orthorhombic PtGe, +2% uniaxial strain along [010], other dimensions held by r2SCAN+rVV10 → N(E) within ~0.2 eV of E_F 0.264 states/eV per atom
PbGeO2 (space group P4/nmm) by GGA-PBE → calculated band gap 1.22 eV
Y₂GeSiO₇ (space group Pm, No. 6) by SevenNet-0 (machine-learned potential) → atomic volume 13.8 Å³/atom
Ru3Ni (space group Immm), at 4.5 GPa by GGA-PBEsol → calculated band gap 0.00 eV
BeMgSe₂ (space group P6₃mc, No. 186) by PET-MAD-S 1.6 (machine-learned potential) → minimum optical phonon frequency ω_min at the Γ point (imaginary modes negative) -96.37 cm-1
PbMg₃F₈ (space group Pm3̄m, No. 221) by GGA-PBE → crystallographic density D_x 4.850 g/cm^3, mean NN distance 2.261 Å, a 5.289 Å, ⟨d_NN⟩ (Mg site, 8-fold coordination) 2.245 Å
Mg₂GeSiO₆ (space group Cc, No. 9) by GGA-PBEsol → calculated band gap 3.56 eV
chalcopyrite GaCuSe₂, +2.4% biaxial strain in the (001) plane, other dimensions held by MACE-MPA-0 (machine-learned potential) → E(ε) − E(0) 9.835 meV atom⁻¹, mean biaxial stress (tension positive) 2.729 GPa
AlIn₂YN₄ (space group I4̄m2, No. 119) by PET-MAD-S 1.6 (machine-learned potential) (remark: without LO-TO splitting) → highest optical phonon frequency at Γ 579 cm-1
HgSTe4 (space group Pmmn), at 6 GPa by PET-MAD-S 1.6 (machine-learned potential) → atomic volume 26.3 Å³/atom
Zr₈CaBa₇O₂₄ (space group Pm3̄m, No. 221) by GGA-PBEsol (remark: doubtful: it includes the strain energy of another functional's geometry) → formation energy from the elements -3.36 eV per atom
Cu₂SrN₂ (space group P2/m, No. 10), -1.5% biaxial strain in the (010) plane by GGA-PBEsol → N(E) within ~0.2 eV of E_F 0.711 states/eV per atom, E(ε) − E(0) 4.043 meV atom⁻¹, mean biaxial stress (tension positive) -3.091 GPa
W₂SSe₃ (space group P3̄m1, No. 164) by LDA → calculated E_g (direct) 0.993 eV
TiCl₃, sheet by r²SCAN → maximum atom-resolved spin moment 0.770 μ_B
diamond cubic Si (space group Fd-3m) by LDA → ν_VRH 0.231, hardness (Vickers, empirical estimate) 9.502 GPa, isotropic aggregate V_P 8.743 km/s, speed of sound (shear waves, polycrystal) 5.172 km/s, Debye temperature from elastic constants 630.2 K; vs measured: Poisson's ratio 0.28 (cubic), microindentation hardness 11.27 GPa, longitudinal speed of sound 8600 m/s, transverse speed of sound 5845 m/s (diamond, 298 K), Debye temperature 640 K
Au (space group Fm-3m) by WC → N(E) within ~0.2 eV of E_F 0.296 states/eV per atom, average Fermi velocity 13.08 10⁵ m/s